Computed values

With rev-vdW-DF2, we obtain for the band of the C-C stretch of CH bonded to two C and Ru (mixed with the bend of CH bonded to two C and Ru; the higher in wavenumber of 2 such; 2 modes per cell) at the reacting site before the step O-Ru(C5H5)* + H2O → O-Ru(OH)* + CpH (earlier: RuCp2 binds at O-H and loses Cp as CpH) on hydroxylated α-cristobalite SiO₂(101) (single silanols, 4.9 OH/nm²) (cell area 1.6 nm²) (remark: not checked against measurements) an infrared intensity (per cell, field normal to the surface) of 0.6 km/mol.
Calculations on the band of the Al-O stretch of O bonded to Al, C and two Mo (mixed with the rock of CH3 bonded to C; skeletal bend at Mo bonded to Al, 10 Mo and O; the lower in wavenumber of 2 such; one mode per cell) at the reacting site after the step AlMe2(OiPr) → AlMe(OiPr)* + Me* on bare Mo(110) surface (cell area 1.1 nm²) with r2SCAN+rVV10 (remark: not checked against measurements; the product may have lower forms) yield an infrared intensity (per cell, field normal to the surface) of 0.5 km/mol.
With r2SCAN+rVV10, we obtain for the band of the antisymmetric deformation of CH3 bonded to three Ru (2 modes per cell) at the reacting site after the step NMe2* → NMe* + CH3* (earlier: NMe2 is adsorbed alone) on bare Ru(0001) surface (cell area 1.0 nm²) (remark: not checked against measurements; the product may have lower forms) an infrared intensity (per cell, field normal to the surface) of 0.0 km/mol.
Calculations on the band of the Si-O stretch of OH bonded to Si (the lower in wavenumber of 2 such; 8 modes per cell) at the reacting site before the step O-H* + MoO2Cl2 → O-MoO2Cl* + HCl on 4H-SiC(0001), with one OH on each top Si atom (1.0 nm² cell) with DFT-PBEsol (remark: not checked against measurements; an idealized termination) yield an infrared intensity (per cell, field normal to the surface) of 0.9 km/mol.
With r2SCAN+rVV10, we obtain for the band of the antisymmetric Si-H stretch of SiH2 bonded to two Si (one mode per cell) at the reacting site after the step Si2H6(g) → Si2H5* + H* (at the two atoms of one dimer (bare Si and bare Si)) on clean Si₀.₅Ge₀.₅(001)(2×1) (cell area 2.5 nm²) (remark: not checked against measurements; the product may have lower forms) an infrared intensity (per cell, field normal to the surface) of 0.5 km/mol.
Calculations on the band of the bend of SiH bonded to three Si (4 modes per cell) at the reacting site after the step SnH4(g) → SnH3* + H* (at two bonded surface atoms (bare Si and bare Si)) on otherwise H-terminated Si(110) (cell area 1.3 nm²) with r2SCAN+rVV10 (remark: not checked against measurements; the product may have lower forms) yield an infrared intensity (per cell, field normal to the surface) of 18 km/mol.
Calculations on the band of the rock of CH3 bonded to N (mixed with the antisymmetric N-C stretch of CH3 bonded to N; the lower in wavenumber of 2 such; 12 modes per cell) at the reacting site after the step Hf(NMe2)4 → Hf(NMe2)3* + NMe2* on uncovered AlN(101̄0) (cell area 0.9 nm²) with DFT-PBEsol (remark: not checked against measurements; the product may have lower forms) yield an infrared intensity (per cell, field normal to the surface) of 3.5 km/mol.
With r2SCAN+rVV10, we obtain for the band of the skeletal bend at C bonded to C and two O (mixed with the skeletal bend at C bonded to C and three F; one mode per cell) at the reacting site after the step OH* + CF3COOH → O2CCF3* + H2O on hydroxylated monoclinic HfO2(-111), with 2.3 terminal OH and 2.3 bridging OH per nm² (1.3 nm² cell) (remark: not checked against measurements; the product may have lower forms) an infrared intensity (per cell, field normal to the surface) of 0.4 km/mol.
Calculations on the band of the N-H stretch of hydrogen-bonded NH bonded to Mo and Si (one mode per cell) at the reacting site after the step N-H* + Mo(NtBu)2(NMe2)2 → N-Mo(NtBu)2(NMe2)* + HNMe2 on β-Si₃N₄(0001) functionalized with NH₂ at 6.0/nm² and NH at 6.0/nm² (cell area 1.5 nm²) with r2SCAN+rVV10 (remark: not checked against measurements; the product may have lower forms) yield an infrared intensity (per cell, field normal to the surface) of 63 km/mol.
Calculations on the band of the scissor of SH2 bonded to Zn (3 modes per cell) at the reacting site before the step S-H* + HfCl4 → S-HfCl3* + HCl on sphalerite-type ZnS(110) with a 2:1 mix of molecular and dissociated (SH + H) H₂S, totaling one molecule per surface Zn (cell area 1.2 nm²) with r2SCAN+rVV10 (remark: not checked against measurements) yield an infrared intensity (per cell, field normal to the surface) of 2.5 km/mol.
Calculations on the band of the bend of SiH bonded to two Cl and Ge (the lower in wavenumber of 2 such; one mode per cell) at the reacting site after the step SiH2Cl2(g) → SiHCl2* + H* (at the two atoms of one dimer (bare Ge and bare Ge)) on adsorbate-free Ge(001)-(2x1) (cell area 2.6 nm²) with rev-vdW-DF2 (remark: not checked against measurements; the product may have lower forms) yield an infrared intensity (per cell, field normal to the surface) of 70 km/mol.
Calculations on the band of the bend of CH bonded to two C (mixed with the C-C stretch of CH bonded to two C; antisymmetric deformation of CH3 bonded to C; the highest in wavenumber of 7 such; one mode per cell) at the reacting site after the step O-H* + Hf(MeCp)2Me(OMe) → O-Hf(MeCp)2(OMe)* + CH4 on OH-terminated α-Al₂O₃(0001) with 15.3 bridging OH nm⁻² (cell area 1.4 nm²) with rev-vdW-DF2 (remark: not checked against measurements; the product may have lower forms) yield an infrared intensity (per cell, field normal to the surface) of 3.8 km/mol.
Calculations on the band of the rock of CH3 bonded to Sn (the lower in wavenumber of 2 such; 3 modes per cell) at the reacting site before the step O-SnMe3* + H2O → O-SnMe2(OH)* + CH4 (earlier: SnMe4 binds at O-H and loses Me as CH4) on amorphous InGaZnO₄ with a surface OH density of 6.9 nm⁻² (cell area 1.2 nm²) with DFT-PBEsol (remark: not checked against measurements; one small patch, and a learned potential made the glass; rough, from few k-points) yield an infrared intensity (per cell, summed over both in-plane directions) of 54 km/mol.
Calculations on the band of the skeletal bend at N bonded to two C and two Rh (mixed with the symmetric Rh-N stretch of N bonded to two C and two Rh; rock of CH3 bonded to N; the higher in wavenumber of 2 such; one mode per cell) at the reacting site before the step NMe2* + H* → HNMe2 (earlier: HNMe2 dissociates at a bond to H) on bare Rh(111) surface (cell area 1.0 nm²) with rev-vdW-DF2 (remark: not checked against measurements) yield an infrared intensity (per cell, field normal to the surface) of 0.0 km/mol.